DFT (PBEsol) predicts that the lithium silver chloride LiAg$_{3}$Cl$_{4}$ (C2/m) (+3% biaxial strain in (001), no Poisson relaxation) has an electron effective mass of 0.30 mₑ.
r2SCAN meta-GGA predicts that ordered Mg$_{0.5}$Zn$_{0.5}$Sn$_{2}$O$_{5}$ (Amm2) (+2% biaxial strain in (001), no Poisson relaxation) has an electron effective mass of 0.26 mₑ.
revPBE gives the rubidium gold selenide RbAu$_{3}$Se$_{2}$ (P-3m1) (under biaxial strain of +2.4% in the (0001) plane) an electron effective mass of 0.34 mₑ.
DFT (PBE) predicts that Sr$_{2}$H$_{2}$ClBr (P4mm) has an electron effective mass of 0.53 mₑ.
rVV10 predicts that ordered Ga$_{0.75}$Al$_{0.25}$N (R-3m) (under biaxial strain of +0.75% in the (0001) plane) has an electron effective mass of 0.25 mₑ.
DFT (PBEsol) gives ordered Hf$_{0.5}$Zr$_{0.5}$O$_{2}$ (Pc) (under biaxial strain of +2% in the (100) plane) an electron effective mass of 1.20 mₑ.
DFT (PBE) gives the magnesium yttrium niobium oxide Mg$_{2}$YNbO$_{6}$ (Cc) (remark: doubtful) an electron effective mass of 4.43 mₑ.
rev-vdW-DF2 predicts that Mg2CdSnS4 (Pmm2) has an electron effective mass of 0.27 mₑ.
PBE+D3(BJ) predicts that ordered In$_{0.5}$Ga$_{0.5}$S$_{0.25}$Se$_{0.75}$ (P3m1) (under biaxial strain of +2% in the (0001) plane) (remark: doubtful: the gap is so narrow that the bands may be inverted) has an electron effective mass of 0.09 mₑ.
DFT (PBE) predicts that TlBiTeSe (C2/m) has an electron effective mass of 0.11 mₑ.
revPBE predicts that CSi$_{3}$O$_{8}$ (P3) has an electron effective mass of 0.58 mₑ.
DFT (PBEsol) predicts that Al$_{6}$PAs$_{2}$Sb$_{3}$ (P3m1) (remark: doubtful) has an electron effective mass of 0.36 mₑ.
DFT (PBEsol) gives ordered LuGa$_{0.5}$Al$_{0.5}$O$_{3}$ (R3) an electron effective mass of 0.39 mₑ.
DFT-LDA gives Al$_{2}$GaBAs$_{4}$ (P-42m) (under biaxial strain of -1.2% in the (001) plane) an electron effective mass of 0.24 mₑ.
DFT (PBEsol) gives magnesia (R-3m) (under biaxial strain of +0.5% in the (0001) plane) an electron effective mass of 0.39 mₑ.
r2SCAN meta-GGA gives ordered Na$_{0.5}$Li$_{0.5}$GaSe$_{2}$ (C222$_{1}$) an electron effective mass of 0.29 mₑ.
mBJ predicts that the tin cadmium oxide SnCdO$_{2}$ (P4mm) (constrained to the SnGeO$_{2}$ lattice) has an electron effective mass of 0.35 mₑ.
DFT (PBE) predicts that the magnesium lanthanum oxide MgLa$_{2}$O$_{4}$ (I4/mmm) (+1.6% biaxial strain in (001), no Poisson relaxation) has an electron effective mass of 0.66 mₑ.
PBEsol+D3(BJ) gives a sheet of BiSb$_{3}$Te$_{6}$ (+0.5% in-plane biaxial strain) an electron effective mass of 0.09 mₑ.
SCAN predicts that ordered Sc$_{0.75}$In$_{0.25}$N (I4/mmm) has an electron effective mass of 0.34 mₑ.
DFT (PBE) gives Ba2LaNbS6 (C2/m) (+1.6% biaxial strain in the (001) plane) an electron effective mass of 0.51 mₑ.
PBE+D3(BJ) predicts that lithium metagermanate (Cmc2$_{1}$) (under biaxial strain of +0.5% in the (010) plane) has an electron effective mass of 0.53 mₑ.
PBE+D3(BJ) predicts that the tantalum vanadium oxide TaVO$_{5}$ (P2$_{1}$/m) (under biaxial strain of +3.6% in the (001) plane) (remark: doubtful) has an electron effective mass of 1.96 mₑ.
SCAN gives K2TaNbO6 (Fm-3m) an electron effective mass of 0.42 mₑ.